| compound | space group | case | method | work function [eV] |
|---|---|---|---|---|
| Cd3Gd | P6_3/mmc | (0001) face, d_slab = 4.9 Å | DFT (PBEsol) | 3.93 |